Calculated properties

Compound & Case & Functional & Remark & Result \\
\hline
GaP (F-43m) with C on 3.12% of the Ga sites (7.7×10²⁰ cm⁻³) & periodic array of neutral dopants, at the undoped r2SCAN lattice, no spin-orbit coupling & LAK on r2SCAN geometries & not checked against measurements & energy separation of the L valley from the lowest conduction band minimum in the undoped crystal 0.230 eV; conduction valley offset ΔEΓ from the band edge (undoped host) 0.665 eV \\
AlSb (F-43m) with C on 3.12% of the Al sites (5.4×10²⁰ cm⁻³) & periodic array of neutral dopants, at the undoped r2SCAN+rVV10 lattice, no spin-orbit coupling & TASK on r2SCAN geometries & not checked against measurements & energy separation of the L valley from the lowest conduction band minimum in the undoped crystal 0.373 eV; L-valley energy shift with respect to the CB edge due to doping 0.007 eV; conduction valley offset ΔEΓ from the band edge (undoped host) 0.956 eV; shift of the Γ-point conduction band valley relative to EC after doping -0.094 eV \\
AlSb (space group F-43m) doped with 2.7×10²⁰ cm⁻³ Se occupying 1.56% of the Sb sublattice & periodic array of neutral dopants, at the undoped r2SCAN+rVV10 lattice, no spin-orbit coupling & LAK on r2SCAN geometries & not checked against measurements; its carriers are neither clearly free nor bound & energy separation of the L valley from the lowest conduction band minimum in the undoped crystal 0.216 eV; conduction valley offset ΔEΓ from the band edge (undoped host) 0.706 eV \\
GaSb (F-43m) with Cd on 3.12% of the Ga sites (5.5×10²⁰ cm⁻³) & periodic array of neutral dopants, at the undoped r2SCAN+rVV10 lattice, no spin-orbit coupling & r2SCAN & not checked against measurements & energy separation of the L valley from the lowest conduction band minimum in the undoped crystal 0.194 eV; L-valley energy shift with respect to the CB edge due to doping -0.011 eV; height of the valley at 0.81 of the Γ-to-X distance above the bottom of the conduction band in the pure host 0.557 eV; dopant-induced change in the offset from the band edge of the conduction valley at 0.81 of the Γ–X line -0.010 eV \\
AlSb (space group F-43m) doped with C to 1.1×10²¹ cm⁻³ (6.25% substitution of Al) & periodic array of neutral dopants, at the undoped r2SCAN+rVV10 lattice, no spin-orbit coupling & TASK on r2SCAN geometries & not checked against measurements & energy separation of the L valley from the lowest conduction band minimum in the undoped crystal 0.373 eV; L-valley energy shift with respect to the CB edge due to doping 0.041 eV; conduction valley offset ΔEΓ from the band edge (undoped host) 0.956 eV; shift of the Γ-point conduction band valley relative to EC after doping 0.144 eV \\
GaP (space group F-43m) doped with 7.7×10²⁰ cm⁻³ Cd occupying 3.12% of the Ga sublattice & periodic array of neutral dopants, at the undoped r2SCAN lattice, no spin-orbit coupling & HSE06 on r2SCAN geometries & not checked against measurements & energy separation of the L valley from the lowest conduction band minimum in the undoped crystal 0.240 eV; L-valley energy shift with respect to the CB edge due to doping -0.015 eV; conduction valley offset ΔEΓ from the band edge (undoped host) 0.508 eV; shift of the Γ-point conduction band valley relative to EC after doping 0.004 eV \\